Computed values

Within PBE, barium tritelluride [#113] is found to have an elastic constant C33 of 33.87 GPa, an elastic constant C44 of 17.23 GPa, a Poisson's ratio (Hill average) of 0.237, a longitudinal speed of sound in a polycrystal of 2.757 km/s, a transverse speed of sound in a polycrystal of 1.619 km/s and an elastic Debye temperature of 160.6 K.
Within PBEsol, ScGaN₂ [#156] is found to have an elastic constant C33 of 217.1 GPa, an elastic constant C44 of 54.56 GPa, a Poisson's ratio (Hill average) of 0.331, a longitudinal speed of sound in a polycrystal of 7.209 km/s, a transverse speed of sound in a polycrystal of 3.627 km/s and an elastic Debye temperature of 518.3 K.
Within PBEsol+D3, CdZnSe₂ [#160] is found to have an elastic constant C33 of 103.1 GPa, an elastic constant C44 of 13.26 GPa, a Poisson's ratio (Hill average) of 0.380, a longitudinal speed of sound in a polycrystal of 3.907 km/s, a transverse speed of sound in a polycrystal of 1.722 km/s and an elastic Debye temperature of 198.2 K.
Within PBEsol, LaLuO3 [P3m1] is found to have an elastic constant C33 of 158.7 GPa, an elastic constant C44 of 73.48 GPa, a Poisson's ratio (Hill average) of 0.397, a longitudinal speed of sound in a polycrystal of 4.565 km/s, a transverse speed of sound in a polycrystal of 1.885 km/s and an elastic Debye temperature of 262.9 K.
rutile hafnium oxide was studied in LDA, where its elastic constant C33 equals 503.4 GPa and its elastic constant C44 equals 106.3 GPa.
Tl₃BrI₂ [#123] was studied in PBEsol, where its elastic constant C33 equals 40.95 GPa and its elastic constant C44 equals 8.06 GPa.
TiZrC₂ [#123] (in the TiTaC₂ lattice) was studied in r²SCAN, where its elastic constant C33 equals 713.1 GPa, its elastic constant C44 equals 189.4 GPa, its Poisson's ratio (Hill average) equals 0.236, its longitudinal speed of sound in a polycrystal equals 9.943 km/s, its transverse speed of sound in a polycrystal equals 5.842 km/s and its elastic Debye temperature equals 876.2 K.
Within WC, AuZn3 [P-6m2] is found to have an elastic constant C33 of 228.5 GPa, an elastic constant C44 of 52.69 GPa, a Poisson's ratio (Hill average) of 0.340, a longitudinal speed of sound in a polycrystal of 4.091 km/s, a transverse speed of sound in a polycrystal of 2.013 km/s and an elastic Debye temperature of 274.2 K.